DFT results

Crystal, Symmetry, Case, Method, Remark, Result, experiment
YInN2, Pna21, (110) surface, r2SCAN meta-GGA, -, γ_surf 1.42 J/m2, -
NdNi2Ge2, I4/mmm, (103) surface, r2SCAN meta-GGA, -, fluorine adsorption energy calculated with the r²SCAN functional -1.719 eV, -
MgNbN2, P63/mmc, -, r2SCAN meta-GGA, -, formation energy -1.12 eV/atom, -
Na5P3O10 (sodium tripolyphosphate), C2/c, -, r2SCAN meta-GGA, -, density 2.64 g/cc; signed distance to the hull of all other phases (positive above) -3 meV atom⁻¹; cohesive energy (E_coh) 4.86 eV/atom, Na5P3O10 (phase not stated): density = 2.52 g/cm³
GeTeZr2, R3m, -, r2SCAN meta-GGA, -, bulk modulus B 102 GPa, -
Ag2CdGeTe2Se2, C2, (101) surface, r2SCAN meta-GGA, -, γ_surf 0.29 J/m2, -
cerium nickel rhodium boride (CeNiRh2B), P4mm, "(111) face, slab: large", the study of adsorption in HSE06 (starting from r2SCAN's structures), -, energy of nitrogen adsorption with the Heyd–Scuseria–Ernzerhof (HSE06) functional -1.72 eV, -
Y2In, P63/mmc, "neutral In vacancy, In-rich", r2SCAN meta-GGA, -, defect formation energy 2.86 eV, -
GaNOZn, Pmc2_1, -, "the study of doping limits (r2SCAN, against HSE06's band edges)", -, "n-type doping limit (E_CBM − EF) -0.38 eV; lowest Fermi level attainable by p-type doping, referenced to the VBM 1.55 eV; lower of the n-type and p-type doping limits -0.38 eV", -
ordered PbSe0.5S0.5, R-3m, -, "the study of doping limits (r2SCAN+rVV10, against HSE06's band edges)", -, "n-type doping limit (E_CBM − EF) -0.24 eV; lowest Fermi level attainable by p-type doping, referenced to the VBM -0.51 eV", -
indium zirconium selenide (In2ZrSe3), P2_1/m, -, r2SCAN+rVV10, -, exfoliation energy per unit area 29.7 meV Å⁻²; exfoliation energy E_exf (dispersion term omitted) 12.18 meV Å⁻², -
Th4Pd15Zn intermetallic, P4/mmm, O in an interstitial position, r2SCAN meta-GGA, -, O–host binding energy for a single guest atom 1.72 eV; relaxation volume of one O interstitial 12.0 Å3; change in the cell's net magnetic moment due to a single oxygen interstitial 0.00 Bohr magnetons, -
AsCu3Te4, I-42m, Cl in an interstitial position, r2SCAN+rVV10, with the framework broken, Cl–host binding energy for a single guest atom -0.34 eV, -
magnesium titanium nitride (MgTi4N5), C2/m, (101) face, r2SCAN meta-GGA, -, "molecular H2 adsorption energy (DFT, r2SCAN) -0.09 eV", -
manganese platinum germanide (MnPt7Ge2), I4/mmm, -, r2SCAN meta-GGA, -, density 16.28 g/cc; signed distance to the hull of all other phases (positive above) 3 meV atom⁻¹; cohesive energy (E_coh) 5.52 eV/atom; density of states at the Fermi energy 0.41 per eV per atom, -
BiSbTe3, P2/m, -, HSE06 hybrid DFT, -, calculated minimum direct energy gap 0.63 eV, -